| compound | symmetry | case | functional | remark | result |
|---|---|---|---|---|---|
| CoCuAl<sub>2</sub> | P4/mmm, #123 | - | DFT-r2SCAN | - | net magnetic moment μ 0.0 μ_B/atom |
| CsNa<sub>2</sub>Th<sub>4</sub>Mg<sub>6</sub>P<sub>6</sub>N<sub>4</sub>F | I4/mmm, #139 | - | r²SCAN+rVV10 | - | net magnetic moment μ 0.0 μ_B/atom |
| GaCr(BO<sub>3</sub>)<sub>2</sub> | R-3, #148 | - | DFT-r2SCAN | - | heat of formation -2.4 eV atom⁻¹ |
| CdB<sub>2</sub>O<sub>4</sub> (cadmium metaborate) | I-4, #82 | ion: Cu, by: interstitial, directions: 1 | HSE06 (on a learned potential's structures, which DFT didn't relax again where its forces were small, with any size correction from that potential's own relaxations, and in HSE06's lattice) | - | E<sub>m</sub> (Cu_i, lowest-barrier path, HSE06) 1.59 eV |
| La2NiGeO6 | R-3 | (10-14) surface | DFT-r2SCAN | - | surface formation energy 1.2 J/m^2 |
| PdSe | P42/m | - | DFT-HSE06 | - | heat of formation -0.5 eV atom⁻¹ |
| Zr2GaSi3 | Amm2 | - | DFT-r2SCAN | - | density 5.46 g/cm³; energy relative to competing phases 16 meV/atom; cohesive energy per atom 5.35 eV atom⁻¹; total DOS at the Fermi energy 0.24 per eV per atom |
| GdSb<sub>8</sub>(BF<sub>3</sub>)<sub>2</sub>(BF<sub>4</sub>)<sub>5</sub>F<sub>38</sub> | Cm, #8 | - | r²SCAN+rVV10 | the magnetic order is undecided | net magnetic moment μ 0.1 μ_B/atom |